crystal & symmetry & case & method & remark & work function Φ [eV] \\
\hline
1T-Ta2CS2 & P-3m1 & sheet, 1 layer & HSE12 & doubtful & 5.61 \\
Co$_3$Ni$_4$Pt$_2$ & - & slab cut parallel to the (100) plane, ca. 11 Å thick, in the ordered crystal's own setting, outermost Ni sites occupied by Cu & GGA-PBEsol & - & 4.84 \\
IrLa$_2$Pd & Amm2 & (010) facet, 3.9 Å thick film & r²SCAN & - & 2.30 \\
CuLa$_3$ & P4/mmm & (110) facet, 10.3 Å thick film & r²SCAN & - & 2.74 \\
C$_3$Sc$_2$W$_2$ & C2/m & (001) facet, 10.3 Å thick film & r²SCAN+SOC & - & 4.37 \\
Ag$_4$Ba$_3$La & P4/mmm & (110) facet, 13.9 Å thick film & GGA-PBEsol & - & 2.51 \\
S$_2$Sc$_6$Se$_3$Si & C2/m & (010) facet, 11.2 Å thick film & HSEsol & - & 2.85 \\
BiKPb & P6$_3$mc & (10-10) facet, 16.1 Å thick film & r²SCAN+rVV10 & - & 3.44 \\